Compound, Case, Functional, Remark, Result
carbon-depositing step CH3C* → CH3* + C* on silicon-terminated Mo3Si(110), -, rev-vdW-DF2, not checked against measurements, "energy change of the surface reaction, each species adsorbed on its own 0.78 eV"
Hf2Si2O5N2 (amorphous), "reaction Hf-N + H2O → Hf-OH + H-N of one molecule with one Hf-N bond, at one 2.12 Å bond picked as typical, with the attacked Hf bonded to 3 O and 2 N, and the leaving N to 1 Si and 2 Hf at angles of 99° and 135° to the bond", r2SCAN on r2SCAN+rVV10 geometries, the same calculation in r2SCAN+rVV10 missed its lab check on reaction energies; a learned potential made the glass; other bonds change too; the search is unsure in glasses with a metal; the attacked bond doesn't fully break, "energy change on reaction, starting from the free gas and the gas-free glass (negative when favoured) 0.44 eV"
pristine Cu(111), "reaction [CH3S]* + Ru(EtCp)2 → EtCp* + [CH3S]Ru(EtCp)* (Ru(EtCp)2 = bis(ethylcyclopentadienyl)ruthenium) at a full inhibitor layer of methanethiol (bound by MeSH → CH3S* + ½ H2; 6.1 per nm²), 1.48 nm² cell", rev-vdW-DF2//r2SCAN+rVV10, "not checked against measurements; a product has no bond to the surface, and might desorb", ΔEr for forming the adsorbed products from the non-interacting reactants 1.01 eV
a-Si3N4 with an areal density of 4.3 per nm² for NH2 and 4.3 per nm² for NH, "reaction N-H* + MoCl5 → N-MoCl4* + HCl, 1.16 nm² cell", HSE06-D3(BJ)//r2SCAN+rVV10, not checked against measurements; its edge-sharing tetrahedra may be unusually reactive; one patch of a glass that a learned potential made; the adsorbed by-product has given its proton to another atom; the slab has a lower form, ΔEr for forming the adsorbed products from the non-interacting reactants -1.39 eV; reaction energy for desorption of the gaseous product 0.50 eV
pristine Mo(110), "reaction NMe3 → C3H8N* + H* (by C-H scission; NMe3 = trimethylamine), 1.12 nm² cell", optB88-vdW//r2SCAN+rVV10, not checked against measurements, ΔEr for forming the adsorbed products from the non-interacting reactants -1.83 eV
bond scission of adsorbed CH3CH that gives CH3* and CH* on the Al-terminated (110) surface of Al3Ti, -, rev-vdW-DF2, not checked against measurements, "energy change of the surface reaction, each species adsorbed on its own 0.15 eV"
the reaction SiF3CH3* → CH3* + SiF3* on Si-terminated NiSi2(111), -, r2SCAN+rVV10//rev-vdW-DF2, not checked against measurements, "energy change of the surface reaction, each species adsorbed on its own -0.70 eV"
the reaction CH3CH2C(C)O* + O* → CH3CHC(C)O* + OH* on Ru(10-15), -, optB88-vdW//rev-vdW-DF2, not checked against measurements, "energy change of the surface reaction, each species adsorbed on its own 0.05 eV"
the reaction Al(CH3CH(CH2)CH3)(Cp)* → Al(CH3CH(CH2)CH3)* + (Cp)* on Al/Rh-terminated RhAl(110), -, rev-vdW-DF2, this method puts whole depositions too far uphill, "energy change of the surface reaction, each species adsorbed on its own -0.03 eV"
the reaction Ni(C2H5)Cl* → Ni(C2H4)Cl* + H* on Al/Ni-terminated NiAl(110), -, optB88-vdW//rev-vdW-DF2, this method puts whole depositions too far uphill, "energy change of the surface reaction, each species adsorbed on its own -0.12 eV"
reaction Ir(EtCp)* + H* → Ir* + EtCpH* on Ir(211), EtCpH: 1-ethylcyclopentadiene, rev-vdW-DF2, this method puts whole depositions too far uphill, "energy change of the surface reaction, each species adsorbed on its own 0.36 eV"
the reaction Mo(NH2)Cl4* → MoCl4* + NH2* on Mo/N-terminated β-Mo2N(001), -, optB88-vdW//rev-vdW-DF2, this method puts whole depositions too far uphill, "energy change of the surface reaction, each species adsorbed on its own -0.35 eV"
dissociation of adsorbed CNH into adsorbed CN and H on the Al/Sc-terminated Al3Sc(111) surface, -, r2SCAN+rVV10//rev-vdW-DF2, not checked against measurements; the surface itself rearranges, "energy change of the surface reaction, each species adsorbed on its own -0.49 eV"
the reaction Ta(NH2)F* → Ta(NH)F* + H* on N-terminated ε-TaN(10-11), -, rev-vdW-DF2, this method puts whole depositions too far uphill, "energy change of the surface reaction, each species adsorbed on its own -0.92 eV"
amorphous SiO2 with 4.1 OH/nm², "reaction C6H4N3* + H* → benzotriazole at a full inhibitor layer of benzotriazole (bound by benzotriazole + OH* → C6H4N3* + H2O; 2.1 per nm²), 1.45 nm² cell", optB88-vdW//r2SCAN+rVV10, r2SCAN+rVV10 missed its lab check on layers' densities and losses; one patch of a glass that a learned potential made; the slab has a lower form, "reaction energy to the adsorbed products 1.77 eV; energy change of reaction, with the gaseous product released from the surface 2.88 eV; reaction energy for desorption of the gaseous product 1.11 eV"
decomposition step of surface-bound cyclic CH(CH2CH3)CH2CH2CH2CH2 to cyclic C(CH2CH3)CH2CH2CH2CH2 plus adsorbed H on Rh(111), -, r2SCAN+rVV10//rev-vdW-DF2, not checked against measurements; the slab's lower magnetic state isn't used, "energy change of the surface reaction, each species adsorbed on its own 0.07 eV"